Calculated properties

Calculations on the reaction between surface-bound Al(CH₃) and H that leaves Al and CH₄ adsorbed on the (321) plane of molybdenum with r2SCAN+rVV10//rev-vdW-DF2 (remark: the same calculation in rev-vdW-DF2 missed its lab check; a lower path, on which other bonds change too, may exist) yield an activation barrier from the separately adsorbed reactants of 2.01 eV. Calculations on the reaction Ti-O + H2O → Ti-OH + H-O of one molecule with one Ti-O bond in TiSi₂O₆ glass (one scissile bond of 1.75 Å selected for a low-lying transition state, with 4 O around the target Ti and 2 Ti around the leaving O, whose other bond is at 99° to it) with transition-state theory on r2SCAN+rVV10 (remark: not checked against measurements; a learned potential made the glass; other bonds change too; may be several orders of magnitude too high; the search is unsure in glasses with a metal; the attacked bond doesn't fully break; counted from a lower form of the glass; no tunnelling or back reaction) yield a log10 of the rate per bond in s⁻¹ (in equilibrium with the gas at 1 bar, 25 °C) of -1.8. With r²SCAN, we obtain for an In atom (bonded to 6 O; 2.73 Å from the defect) at interstitial H (charge -1; as a hydroxyl; nearest metals Zn at 2.7 Å, In at 2.7 Å, Ga at 3.0 Å, Ga at 3.1 Å and In at 3.2 Å) in amorphous InGaZnO4 of low density (5.24 g/cm³) (remark: not checked against measurements; a learned potential made the glass; metals trap two of the electrons, and in HSE06 such forms are almost never as stable as charge +1; includes a lasting rearrangement of the glass; without the cell's charged background, about 0.2 eV higher per unit of positive charge; with the core hole its sign may differ) an initial-state In 1s binding-energy shift (relative to its element's mean in the defect-free film) of -0.11 eV and an initial-state In 1s binding-energy shift (relative to the same atom without the defect) of -0.21 eV. With LAK ΔSCF on r2SCAN geometries, we obtain for an O atom (neighbours Ga at 1.86 Å (which has 3 O), In at 2.09 Å (5 O), In at 2.43 Å (6 O); 2.89 Å from the defect) at interstitial H (charge -1; as H on metal; nearest metals Ga at 1.5 Å, Ga at 3.0 Å, In at 3.0 Å, Ga at 3.1 Å and Ga at 3.2 Å) in amorphous oxide of In and Ga in the atomic ratio 3:1 (remark: not checked against measurements; a learned potential made the glass; usually not the lowest form at this charge; without the cell's charged background, about 0.2 eV higher per unit of positive charge) a core-level O 1s binding-energy shift (relative to its element's mean in the defect-free film) of -0.54 eV. With BEEF-vdW on rev-vdW-DF2 geometries, we obtain for an ordered monolayer of the aminosilane C8H21NSi (O-H* + R-SiMe2(NMe2) → O-SiMe2R* + HNMe2, R = butyl) on OH-terminated α-Al₂O₃(0001) with a bridging OH density of 15.3 nm⁻² (grafting density 2.04 molecules/nm², 2 per simulation cell) (remark: this kind of calculation missed its lab check; such changes were mostly too negative) a change in work function on coating (the step in the vacuum level, with no band bending) of 0.36 eV. With scalar-relativistic r2SCAN, we obtain for a free pair of neutral yttrium and iodine atoms (energetically most favorable electronic state identified) a highest occupied orbital energy (2.4 Å apart) of -3.87 eV. Calculations on the gas-phase reaction GaH2Me → GaHMe + H with a collision-limit estimate on PBE0-D3(BJ) (remark: not checked against measurements) yield a log10 of an upper bound on the high-pressure rate constant in s⁻¹ (200 °C) of -18.5, a log10 of an upper bound on the high-pressure rate constant in s⁻¹ (300 °C) of -12.2 and a log10 of an upper bound on the high-pressure rate constant in s⁻¹ (400 °C) of -7.8. With r2SCAN+rVV10, we obtain for the polar Pca2₁ phase of Hf₀.₅Zr₀.₅O₂ with 6.25 cat.% B and compensating vacancies on 1.56% of O sites (σ = 0, single SQS configuration, Hf₁₅Zr₁₅B₂O₆₃) (remark: not checked against measurements; uncertain, as one strain is very soft) a Hill bulk modulus of 200 GPa and a Hill shear modulus of 92 GPa. Calculations on an O atom (bonded to 3 In at 2.07 to 2.15 Å) in amorphous mixed oxide of indium, gallium and zinc in the atomic proportions 3:1:2 (sample 5, generated by quenching, no defect introduced) with r²SCAN (remark: such values missed their lab check; a learned potential made the glass) yield a quadrupole coupling C_Q of ¹⁷O of 5.03 MHz and a field-gradient asymmetry η of 0.55. Calculations on a C atom (bonded to 3 H and N; 1.9 Å above the adsorbate-free surface's top heavy atom; one of 7 alike) of intact adsorbed Sn(NMe2)4 on Ru(0001) with one hcp-bound O atom per four top-layer Ru atoms (2×2 periodicity) (surface coverage 0.99 nm⁻²) with r2SCAN on r2SCAN+rVV10 geometries (remark: at best metastable, as a reacted form is lower; a bond of the surface opens) yield a Bader charge of C (ground state) of 0.31 e, a Bader charge of C (with the core hole, counting its charge) of -0.80 e, an adsorbate's gain of Bader electrons with the core hole (which overstates the charge transfer) of 0.60 and a range of the initial-state C 1s shifts over the like atoms (highest less lowest) of 0.44 eV. Calculations on the gas-phase dissociative electron attachment e⁻ + ZnF(NH2) → Zn(NH2)⁻ + F with B2GP-PLYP-D3(BJ)//ωB97X-D3(BJ) (remark: not checked against measurements) yield a thermochemical threshold energy at 0 K of 4.20 eV. With r2SCAN+rVV10 with HSE06 band edges + a hydrogenic model with r2SCAN's band mass, we obtain for a Br substitutional on Te in rhombohedral GeTe (at the chemical-potential limit giving the lowest formation energy, Δμ(Br) = -1.08 eV, Δμ(Te) = -0.08 eV (elemental references)) (remark: not checked against measurements) a formation energy with Fermi level at valence band top (charge 0) of 1.54 eV. With r2SCAN + T-matrix, we obtain for a Nb substitutional on Si in 4H-SiC (4H structure, k site of the Si sublattice, defect charge +1) (remark: not checked against measurements; the defect's scattering is probably a little low; a weak resonance can come from the cell's size) a resonant phonon-scattering frequency of 4.6 THz. Calculations on ligand exchange between IrF₆ and SiH₃N(CH₃)₂ to give Ir(N(CH₃)₂)F₅ and SiH₃F in the gas phase with ωB97X-D3(BJ) (remark: spin-contaminated) yield a reaction entropy at 298 K and 1 bar of 0.9 J/(mol K) and a zero-point contribution to the reaction enthalpy of -4.9 kJ/mol. With ωB97M-V//ωB97X-D3(BJ), we obtain for gaseous Co(SiH3)2(CO)3 a ground-state spin multiplicity of 2. With ωB97M-V/SMD//B3LYP-D4, we obtain for Al–O bond cleavage in Al(OH)₂(H₂O)-OAl(OH)₂(H₂O) (a cluster model of Al₂O₃) by H₂PO₄⁻ in aqueous solution (3 extra explicit H2O, [etchant] = 1 M, incoming ligand coordinates to the metal first) (remark: this method missed its lab check; includes the metal's uptake of water; the metal may hold too few waters; forms with a further bridge, which can be much lower, were left out) an electronic energy of the reactant complex relative to the separated reactants of -85.1 kJ/mol, an electronic energy of the first transition state relative to the separated reactants (Al-O forms) of -73.8 kJ/mol, an electronic energy of the intermediate relative to the separated reactants (with the bond whole and a new group other than water on the metal) of -125.7 kJ/mol, an electronic energy of the second transition state relative to the separated reactants (Al-O breaks) of -89.2 kJ/mol and an electronic energy of the product complex relative to the separated reactants of -106.3 kJ/mol. Calculations on gas-phase negative ion formation via e⁻ + CH₂I → CHI + H⁻ with ωB97M-V//ωB97X-D3(BJ) (remark: not checked against measurements; a ground state's spin is unsure) yield a thermochemical threshold energy at 0 K of 3.65 eV. Calculations on gaseous Ta(NMe2)5 (name: pentakis(dimethylamido)tantalum (PDMAT)) with binary-encounter-Bethe (BEB) theory on Hartree-Fock orbitals with an ωB97M-V threshold (remark: not checked against measurements; Hartree-Fock's electronic state may differ from DFT's) yield a peak total electron-impact ionization cross section of 43.4 Å² and an electron energy at the peak of the ionization cross section of 76 eV. With PBEsol at r2SCAN's lattice, we obtain for Al on Hf's site next to interstitial H in monoclinic HfO2 in P21/c (charge -2, C1 symmetry, local vibrational mode: the highest of 3) a harmonic wavenumber of 1349 cm-1. Calculations on the reaction Al(N(CH3)2)2(dmap)* → Al(N(CH3)2)2* + dmap* on Al/Ni-terminated NiAl(110) (dmap: 1-dimethylamino-2-propoxide) with optB88-vdW//rev-vdW-DF2 (remark: the same calculation in rev-vdW-DF2 missed its lab check) yield an activation barrier from the adsorbed reactant of 1.19 eV and an energy of the transition state relative to the gas-phase reactant of -1.48 eV. With RPBE//r2SCAN+rVV10, we obtain for the reaction Cl(g) → Cl(surface) on Ir(111), with a quarter layer of O in fcc hollows (2×2), after adsorbing 15.7 Cl per nm² (surface area of 1.02 nm² per cell) (remark: r2SCAN+rVV10 missed its lab check; a rebuilt layer, which a real surface needn't reach) a mean reaction energy (from zero up to this coverage) of -1.64 eV. Calculations on F_O in amorphous In-Ga-Zn-O (In:Ga:Zn = 10:1:1) (charge -1, as a fluoride ion, with two electrons trapped near it, with F bonded to In at 2.17 Å, In at 2.28 Å, In at 2.32 Å, In at 2.37 Å) with r²SCAN (remark: a learned potential made the glass; in a larger cell the conduction band may take its electrons) yield a highest harmonic wavenumber of the defect's atoms, with the host held of 400 cm-1 and a Bader charge of that F of -0.82 e. Calculations on a shorted FeCAP made of (001)-oriented Pca21 Hf₀.₅Zr₀.₅O₂ and Mo(110) electrodes (8 cation planes thick, ordered alloy, bcc Mo strained to fit the film, abrupt single-domain model, polarization counted from cubic fluorite, with Y in place of all the outermost cations and 1/2 O removed for each outermost cation at its top interface, polarized away from the top interface, planes counted from the interface that the polarization points away from) with r2SCAN+rVV10 (remark: not checked against measurements) yield a density of states at the Fermi level in cation plane 1 of 0.081 per eV per cation, a density of states at the Fermi level in cation plane 2 of 0.0025 per eV per cation, a density of states at the Fermi level in cation plane 3 of 0.00017 per eV per cation, a density of states at the Fermi level in cation plane 4 of 1.6e-05 per eV per cation, a density of states at the Fermi level in cation plane 5 of 4.4e-05 per eV per cation and a density of states at the Fermi level in cation plane 6 of 0.00059 per eV per cation. Calculations on the sublimation 1/4 Zn4(C2H7N2)4(Et)4(s) → ZnC4H12N2(g) (C2H7N2 has SMILES CN(C)[NH-]) (molecular crystal in the P21/c structure, primitive cell of 4 formula units) with r2SCAN-D4//rev-vdW-DF2 (remark: the same calculation in rev-vdW-DF2 missed its lab check on differences between like compounds) yield a static sublimation energy (no vibrations) of 174.0 kJ/mol and a sublimation enthalpy at 298 K (estimated as the static energy minus 2RT) of 169.0 kJ/mol. With harmonic transition-state theory on optB88-vdW//rev-vdW-DF2, we obtain for the reaction Ti(NH3)F3* → TiF3* + NH3* on N/Ti-terminated TiN(100) (remark: the same calculation in rev-vdW-DF2 missed its lab check on barriers) a log10 of the forward rate constant in s⁻¹ (200 °C) of 4.7, a log10 of the forward rate constant in s⁻¹ (300 °C) of 6.3, a log10 of the forward rate constant in s⁻¹ (400 °C) of 7.4 and a log10 of the backward rate constant in s⁻¹ (300 °C, per site at unit coverages) of 9.1. Calculations on Ce-substituted ZrO₂ with the tetragonal P42/nmc structure and an Ce cation fraction of 6.25% (coherent with the (111) plane of the polar phase at +2% biaxial strain, in its own most stable orientation, one SQS supercell (Zr₃₀Ce₂O₆₄)) with r2SCAN+rVV10 yield a density of 6.035 g/cm³ and an effective polar phonon frequency of 177 cm-1. With optB88-vdW//r2SCAN+rVV10, we obtain for the reaction CoCp(CO)2 → Co(C5H5)(CO)* + CO (CoCp(CO)2 = dicarbonyl(cyclopentadienyl)cobalt) on methyl-functionalized amorphous SiO₂ (model of SiOCH) with 2.8 Si-CH₃/nm² and 1.4 OH/nm² (A = 1.45 nm² per cell) (remark: not checked against measurements; one patch of a glass that a learned potential made; the slab may have a lower form) a reaction energy (from the separated reactants to the adsorbed products) of 1.02 eV, a reaction energy (from the separated reactants to the separated products) of 1.48 eV and a desorption energy of the gaseous product of 0.46 eV. Calculations on LuIr₃B₂ in #191 with RPBE + Boltzmann transport (remark: the same calculation in r2SCAN missed its lab check; the phonons aren't converged; the lattice has imaginary phonons at 295 K in one or more functionals; the mean free path is too short for Boltzmann transport to be reliable) yield an electron mean free path at 295 K, as ρλ over the phonon-limited resistivity (along a) of 2.44 nm, an electron mean free path at 295 K, as ρλ over the phonon-limited resistivity (along c) of 2.75 nm, a current-weighted electron mean free path at 295 K (along a) of 3.31 nm and a current-weighted electron mean free path at 295 K (along c) of 3.58 nm. Calculations on an O self-interstitial adjacent to a W substitutional on Hf in HfZrO₄ in #7 (atomically ordered alloy, global-minimum geometry for each charge state q) with r²SCAN (remark: not checked against measurements) yield a relaxation volume (charge -1, Fermi level at the valence band top) of 5.1 Å³ and a relaxation volume (charge -1, Fermi level at the conduction band bottom) of 3.0 Å³. With PBEsol on r2SCAN geometries, we obtain for C_In at the (101̄0) IDB* inversion domain boundary in InN in #186 (defect charge of +1) (remark: not checked against measurements) a segregation energy (on the site nearest the fault plane, negative if bound) of -0.215 eV. Calculations on Al in #225 (stretched along [210], otherwise unconstrained) with r²SCAN yield a volume change (at 1% tensile strain) of 0.4 %, a volume change (at 2.5% tensile strain) of 1.0 %, a volume change (at 5% tensile strain) of 2.2 %, a volume change (at 7.5% tensile strain) of 3.3 %, a volume change (at 10% tensile strain) of 4.2 % and a volume change (at 12.5% tensile strain) of 4.9 %. With r²SCAN, we obtain for a vacant Al site adjacent to a Zn substitutional on Al in 2H-AlN (in the lowest-lying minimum on its diffusion path) (remark: the pair may not be bound; a rival form or path lies close; an unsure charge correction; not checked against measurements) a relaxation volume (charge -4, Fermi level at the valence band top) of 12.2 Å³ and a relaxation volume (charge -4, Fermi level at the conduction band bottom) of -14.7 Å³.